Simulation summary

- reaction Ir(MeCp)(chd)* + H* → Ir(chd)* + MeCpH* on Ir(211), MeCpH: 1-methylcyclopentadiene, chd: 1,3-cyclohexadiene: RPBE//rev-vdW-DF2 (remark: the saddle is only one stage's, and another may be higher; DFT didn't follow the whole path) ΔE‡ from the separately adsorbed reactants 2.47 eV
- gas-phase reaction SiI3N(CH3)2 → CH3NCH2 + SiHI3: transition-state theory on ωB97M(2)//PBE0-D3(BJ) with Lindemann falloff (remark: the same calculation in ωB97M-V missed its lab check on main-group rates) log10 k(T, p) in s⁻¹ for T = 300 °C, p = 100 Pa, bath gas N2 -14.5
- XeF2 on β-Si3N4(0001) with surface coverages of 6.0 OH/nm² and 6.0 NH/nm², coverage 0.67 × 10¹⁴ cm⁻², molecular state: r²SCAN+rVV10 (remark: the surface is metastable, as it has a lower form; at best metastable, as a reacted form is lower in r2SCAN+rVV10) N-H(surf)···F hydrogen bond length (shortest, H···F) 2.16 Å, largest Xe-F bond length change, adsorbed minus free molecule 0.042 Å
- amorphous SiO2 with 4.1 OH per nm², carrying the product of O-H* + RuCp2 → O-Ru(C5H5)* + CpH, reaction Ru(C5H5)* + H2 → RuH* + CpH, surface cell area 1.45 nm², p = 10 Pa: transition-state theory on optB88-vdW//r²SCAN+rVV10 (remark: not checked against measurements; one patch of a glass that a learned potential made; the precursor's own reaction is doubtful; the slab has a lower form) kB T² d ln k_des/dT for the gaseous product at 250 °C 3.90 eV, log10 of the rate coefficient for desorption of the gaseous product in s⁻¹ at 250 °C -18.9
- Al/o-ZrO2/Al stack in short circuit ((001)-oriented Pca2_1 film, (111)-oriented metal), 8 cation layers thick, fcc Al strained to match the film, abrupt interfaces, single domain, polarization referenced to cubic fluorite: PBEsol on r²SCAN+rVV10 geometries (remark: the same calculation in r2SCAN+rVV10 missed its lab check; the electrode is strained by up to 6.5%; includes any change in the interface's bonding) ferroelectric modulation of the electron barrier height (polarisation away from minus towards the electrode) -0.06 eV
- hydroxylated (-111) surface of monoclinic HfO2 with 2.3 terminal and 2.3 bridging OH groups per nm², surface O atom (bonded to H and Hf, and to Hf of the adsorbate; donating an H bond to O; 0.3 Å above the adsorbate-free surface's top heavy atom) beside intact adsorbed Hf(OMe)4, areal coverage of 0.76 per square nanometer: PBEsol ΔSCF on r²SCAN+rVV10 geometries (remark: its lab check passed, but had no case like this; a bond of the surface opens) O 1s BE (vs. E_vac of the adsorbate-free surface, one-point calibration to experiment) 536.56 eV, O 1s chemical shift referenced to the substrate's own O 1s line 1.22 eV
- EI fragmentation InCl2(PH3) + e⁻ → [PH3]⁺ + InCl2 + 2e⁻ (gas phase): ωB97M-V//ωB97X-D3(BJ) (remark: not checked against measurements) 0 K thermochemical threshold energy 10.27 eV
- a regular Al-O bond near the interface of amorphous Al2O3 on amorphous InGaZnO4, 0.1 Å into the amorphous InGaZnO4 from interface 1, total charge 0, reaction: Al-O + H2 → Al-H + H-O: r²SCAN (remark: one path at one site in one model; the bonds that change differ from those named; a doubtful saddle; no saddle lies above both ends; not checked against measurements) Ea,fwd 1.68 eV, activation energy for the reverse reaction, Ea,r 0.00 eV
- H-terminated Si0.5Ge0.5(100)-(2×1) with one H per dimer atom, etch step (*Ge)2(*SiH)GeH + NF2(g) → (*Ge)2(*SiH)Ge• + NHF2(g) (NF2• taking H), 1.22 nm² slab model: r²SCAN+rVV10 (remark: this method missed its lab check on barriers; one random arrangement of the alloy; semilocal DFT tends to lower or remove radicals' barriers) activation energy from the adsorbed state 0.27 eV, relative TS energy (separated reactants = 0) 0.12 eV, reverse activation barrier with respect to the adsorbed final state 0.46 eV, ΔE_overall (maximum of later-state minus earlier-state energy, incl. desorption) 0.28 eV
- Ru(0001) surface covered by disordered RuO2 with 3.8 OH/nm² (Ru native-oxide model), reaction SiMe3(NMe2) → SiC5H15N(H)* (in which the surface's O-H bond parts, with what it took from the surface in brackets; SiMe3(NMe2) = (dimethylamino)trimethylsilane), slab cell with a surface area of 1.57 nm²: rev-vdW-DF2//r²SCAN+rVV10 (remark: not checked against measurements; its electronic state is in doubt; one patch of a glass that a learned potential made) energy change of reaction from isolated reactants to adsorbed products -1.32 eV
- an isolated pair of neutral Br and Sb atoms, lowest electronic state found, head-on collision, by centre-of-mass energy: scalar-relativistic PBE0 (remark: not checked against measurements) closest-approach distance at 1 eV 1.951 Å, closest-approach distance at 3 eV 1.871 Å, closest-approach distance at 10 eV 1.701 Å, closest-approach distance at 30 eV 1.475 Å, closest-approach distance at 100 eV 1.180 Å, closest-approach distance at 300 eV 0.923 Å
- NiAl in Pm-3m, (2 2 -1) surface, unreconstructed, vicinal to (110), lowest-energy edge termination in PBEsol at midway chemical potentials, whose least coordinated atom is Al with 7 neighbours, with 0.5 more Al atoms per period than the crystal and its terraces would have: GGA-PBEsol (remark: not checked against measurements) work function 4.50 eV
- dissociative electron attachment to gas-phase SeCl(NCO) forming NCO⁻ and SeCl: PBE0-D3(BJ)//ωB97X-D3(BJ) (remark: not checked against measurements) 0 K thermochemical threshold energy -0.91 eV
- a shorted capacitor of polar (Pca21) Hf0.5Zr0.5O2 (001) between W(110) electrodes, 8 cation planes thick, ordered alloy, bcc W strained to fit the film, abrupt single-domain model, polarization counted from cubic fluorite, with Al in place of all the outermost cations and 1/2 O removed for each outermost cation at its top interface, polarized away from the top interface, planes counted from the interface that the polarization points away from: r²SCAN+rVV10 (remark: not checked against measurements) avg. cation Bader charge, cation plane no. 1 2.34 e, avg. cation Bader charge, cation plane no. 2 2.66 e, avg. cation Bader charge, cation plane no. 3 2.67 e, avg. cation Bader charge, cation plane no. 4 2.67 e, avg. cation Bader charge, cation plane no. 5 2.67 e, avg. cation Bader charge, cation plane no. 6 2.67 e
- reaction PtCl4(g) + e⁻ → PtCl3⁺(g) + Cl(g) + 2e⁻: PBE0-D3(BJ)//ωB97X-D3(BJ) (remark: not checked against measurements) 0 K thermochemical threshold energy 11.80 eV
- Cl⁻ + AlCl(NSi2H6) dissociation channel of isolated AlCl2(NSi2H6)⁻: ωB97M-V//ωB97X-D3(BJ) (remark: not checked against measurements) energy change on dissociation at 0 K 2.61 eV
- Hf0.5Zr0.5O2:Ga,Nb (12.5 and 12.5 cat%, respectively) in the monoclinic P21/c phase, relaxed lattice parameters and positions (zero stress), one Hf12Zr12Ga4Nb4O64 SQS, no configurational averaging: DFT-LDA mean static relative permittivity at constant strain 20.4, minimum principal static dielectric constant (clamped, constant strain) 16.9, intermediate principal static κ at fixed strain 21.2, ε_max^S (static, largest principal value) 23.0
- rutile TiO2 with 1 Pb for Ti and 1 O vacancy in 12 formula units, lowest arrangement found, stress-free, space group Pm, the ideal rutile cell's axes a ≤ b: DFT-LDA (remark: not checked against measurements; the rutile cell is partly reconstructed; the rutile cell can't hold a distortion that may lower it; undoped rutile TiO2 comes out much too soft; includes local shifts around the defects) average Ti polar off-centering along a 0.002 Å, average Ti polar off-centering along b 0.002 Å, average Ti polar off-centering along c 0.053 Å
- short-circuited Pt/PbTiO3/Pt heterostructure (tetragonal P4mm film, all layers (001)-oriented), 16 cation planes thick, ending in TiO2 below and PbO above, fcc Pt strained to fit the film, abrupt single-domain model: r²SCAN+rVV10 (remark: not checked against measurements; a band edge is near the Fermi level in r2SCAN+rVV10, so carriers may spill into the film; such voltages were far off in lab checks, mostly with the wrong sign) built-in voltage Vbi (top minus bottom electron barrier, D = 0) 0.60 V
- near-interface V_O, SiO2 on the polar faces of GaN, 1.4 Å deep in a-SiO2 on N-face GaN (000-1), interface 2, 2 Si neighbours: HSE (remark: one site in one model) total spin magnetization in charge state +2 0.00 μ_B, shortest Si···Si separation across the vacancy, charge state +2 4.12 Å
- bare TiN(100), reaction ZrCl4 → ZrCl3* + Cl*, 1.16 nm² cell: RPBE//r²SCAN+rVV10 (remark: not checked against measurements) energy change of reaction from isolated reactants to adsorbed products -0.32 eV
- zinc-blende InP in F-43m, no. 216, interstitial tin (Sn_i) diffusion, path: the lowest for long-range travel, charge +2: GGA-PBEsol (remark: a rival form or path lies close; the same calculation in r2SCAN missed its lab check) ΔP_min, lowest principal value of the transition-state elastic dipole tensor less the orientational average of the ground-state one (P > 0 for expansion) -6.2 eV, intermediate principal value of the saddle-point elastic dipole tensor relative to the orientation-averaged ground state (positive = expansive) -4.6 eV, max. principal value of the migration dipole tensor, transition state minus orientational average of the ground state (> 0 for expansion) 7.5 eV
- two H trapped at one O vacancy in amorphous In–Ga–Zn–O with an In:Ga:Zn cation ratio of 1:3:2, mean across sites: HISS (remark: a learned potential made the glass; not checked against measurements) lowest saddle-point energy relative to the initial site for one H hop between metals, q = 0 0.82 eV, lowest single-step barrier for H2 formation from two metal-bound H atoms in charge state 0 1.62 eV, minimum single-hop activation energy for 2 M–H → M–H + OH (q = 0) 1.71 eV
- wurtzite GaN alloyed with Lu at 50% of the cation sites, relaxed lattice parameters and positions (zero stress), one Ga24Lu24N48 SQS, no configurational averaging: HSE (remark: not checked against measurements) √(C33^D/ρ) 5.05 km s⁻¹